| crystal | symmetry | case | method | remark | result |
|---|---|---|---|---|---|
| Y4N2STe2 | C2/m | - | GLLB-SC | - | hole mass (harmonic mean over directions) 0.425 m_e |
| hafnium(IV) sulfide | R3̄m, #166 | - | LDA | - | hole mass (harmonic mean over directions) 0.643 m_e |
| Cd₄Zn₂Se₅Te | Cm, #8 | - | r2SCAN | - | hole mass (harmonic mean over directions) 0.279 m_e |
| Ti2Pd2GaBi | I-42d | - | PBEsol | - | hole mass (harmonic mean over directions) 0.981 m_e; shear modulus (Hill average) 45.28 GPa; Young's modulus (Hill average) 121.2 GPa; elastic constant C11 168.9 GPa; elastic constant C12 105.1 GPa |
| CaS₂C₂O₆F₆ | R3̄, #148 | two-dimensional (2D) nanosheet, 1-layer | LDA | doubtful | hole mass (harmonic mean over directions) 2.401 m_e |
| Sb₂SSe₂ | R3̄m, #166 | - | LDA | doubtful: the k-points may have missed a band edge, or a crossing of bands | hole mass (harmonic mean over directions) 0.151 m_e |
| BeCd4S5 | I-4 | - | r2SCAN | - | hole mass (harmonic mean over directions) 0.417 m_e |
| AgAu₃Hg₂O₈ | P1̄, #2 | - | PBEsol | doubtful | hole mass (harmonic mean over directions) 3.349 m_e |